DFT results

Task: estimate the r²SCAN+rVV10 result for an originally pristine, bare β-phase Si3N4(10-10) surface with 3 O in place of 2 N at each of 2.3 locations per square nanometer (1.32 nm² surface cell) (remark: a rebuilt layer, which a real surface needn't reach).
Answer: highest occupied level of the slab's upper half (relative to vacuum) -6.96 eV and lowest unoccupied level of the slab's upper half (relative to vacuum) -3.17 eV

Q: What does HSE06//r²SCAN+rVV10 give for hydroxylated monoclinic HfO2(001), with 7.6 bridging OH per nm², after replacing 7.6 OH per nm² by Br (1.05 nm² surface cell)?
A: The highest occupied level of the slab's upper half (relative to vacuum) is -7.60 eV and the lowest unoccupied level of the slab's upper half (relative to vacuum) is -3.33 eV.

Q: What does r²SCAN+rVV10 give for hydroxylated rutile SnO2(110), with 4.7 terminal OH and 4.7 bridging OH per nm², after replacing 7.0 OH per nm² by Cl (1.29 nm² surface cell) (remark: sensitive to the slab's thickness)?
A: The highest occupied level of the slab's upper half (relative to vacuum) is -7.03 eV and the lowest unoccupied level of the slab's upper half (relative to vacuum) is -6.26 eV.

Task: estimate the HSE06//r²SCAN+rVV10 result for initially bare α-Al2O3(0001), after replacing 5.1 O per nm² by 2 F each (1.37 nm² cell).
Answer: highest occupied level of the slab's upper half (relative to vacuum) -9.15 eV and lowest unoccupied level of the slab's upper half (relative to vacuum) -2.01 eV

Q: What does HSE06//r²SCAN+rVV10 give for AlN(10-10), with one NH2 on each top Al and one H on each top N, after adsorbing 8.6 HCl per nm² (0.93 nm² surface cell)?
A: The highest occupied level of the slab's upper half (relative to vacuum) is -7.11 eV and the lowest unoccupied level of the slab's upper half (relative to vacuum) is -2.30 eV.

Task: estimate the HSE06//r²SCAN+rVV10 result for initially clean GaN(10-10) with 6.1 adsorbed HCl molecules per nm² (0.99 nm² surface cell).
Answer: highest occupied level of the slab's upper half (relative to vacuum) -7.68 eV and lowest unoccupied level of the slab's upper half (relative to vacuum) -3.87 eV

Q: What does r²SCAN+rVV10 give for Si0.5Ge0.5(100), with OH on each dimer's Si and H on its Ge, on alternate sides of the row, after replacing 0.8 OH per nm² by Cl (1.23 nm² surface cell) (remark: one random arrangement of the alloy; this method missed its lab check on level shifts)?
A: The highest occupied level of the slab's upper half (relative to vacuum) is -5.21 eV and the lowest unoccupied level of the slab's upper half (relative to vacuum) is -3.87 eV.

Task: estimate the r²SCAN+rVV10 result for hydroxylated wurtzite ZnO(0001) bearing 5.6 μ-OH per nm², after Br replaced 3.7 OH per nm² (1.08 nm² surface cell) (remark: the polar slab has an unscreened field).
Answer: highest occupied level of the slab's upper half (relative to vacuum) -6.61 eV and lowest unoccupied level of the slab's upper half (relative to vacuum) -4.88 eV

Q: What does HSE06//r²SCAN+rVV10 give for an initially adsorbate-free β-Ga2O3(010) surface in a rearranged configuration, at an adsorbed HCl loading of 10.2/nm² (1.37 nm² surface cell) (remark: a rebuilt layer, which a real surface needn't reach)?
A: The highest occupied level of the slab's upper half (relative to vacuum) is -8.59 eV and the lowest unoccupied level of the slab's upper half (relative to vacuum) is -3.65 eV.

Task: estimate the r²SCAN+rVV10 result for initially bare MgO(100) after substitution of 5.7 O per nm², each by 2 F (1.41 nm² surface cell) (remark: a rebuilt layer, which a real surface needn't reach).
Answer: highest occupied level of the slab's upper half (relative to vacuum) -5.65 eV and lowest unoccupied level of the slab's upper half (relative to vacuum) -1.15 eV

Task: estimate the HSE06//r²SCAN+rVV10 result for surface-hydroxylated hexagonal La2O3(0001) with a rearranged, OH-bearing structure, after replacement of 2.5 × 10¹⁴ OH/cm² with Cl (1.20 nm² surface cell).
Answer: highest occupied level of the slab's upper half (relative to vacuum) -6.53 eV and lowest unoccupied level of the slab's upper half (relative to vacuum) -1.32 eV

Task: estimate the HSE06//r²SCAN+rVV10 result for Si(100)-(2×1), with one OH and one H on each dimer, and every OH on the same side of the row, after replacing 0.8 OH per nm² by Cl (1.18 nm² cell) (remark: r2SCAN+rVV10 missed its lab check on level shifts).
Answer: highest occupied level of the slab's upper half (relative to vacuum) -5.57 eV and lowest unoccupied level of the slab's upper half (relative to vacuum) -3.80 eV

Q: What does r²SCAN+rVV10 give for initially unpassivated InP(110) with chlorine adsorbed to an areal density of 4.1 atoms/nm² (1.47 nm² surface cell) (remark: a rebuilt layer, which a real surface needn't reach; this method missed its lab check on level shifts)?
A: The highest occupied level of the slab's upper half (relative to vacuum) is -6.67 eV and the lowest unoccupied level of the slab's upper half (relative to vacuum) is -5.25 eV.

Q: What does HSE06//r²SCAN+rVV10 give for F-substituted 4H-SiC(0001):OH (initially one OH per top-layer Si, 3.1 OH nm⁻² replaced) (0.98 nm² surface cell) (remark: on the hexagonally stacked one of this polytype's two terraces; r2SCAN+rVV10 missed its lab check on level shifts; the starting surface has a lower form)?
A: The highest occupied level of the slab's upper half (relative to vacuum) is -6.95 eV and the lowest unoccupied level of the slab's upper half (relative to vacuum) is -3.43 eV.

Q: What does HSE06//r²SCAN+rVV10 give for InGaZnO4 (amorphous, initially clean) + 5.2 H(ads) per nm² (1.16 nm² surface cell) (remark: a rebuilt layer, which a real surface needn't reach; one patch of a glass that a learned potential made)?
A: The highest occupied level of the slab's upper half (relative to vacuum) is -5.68 eV and the lowest unoccupied level of the slab's upper half (relative to vacuum) is -3.99 eV.

Task: estimate the r²SCAN+rVV10 result for the hydroxyl-covered (111) facet of bixbyite-structured In2O3 carrying 3.4 bridged OH groups per square nanometer, after taking up 4.5 HF per square nanometer (1.78 nm² surface cell) (remark: a rebuilt layer, which a real surface needn't reach).
Answer: highest occupied level of the slab's upper half (relative to vacuum) -7.02 eV and lowest unoccupied level of the slab's upper half (relative to vacuum) -5.06 eV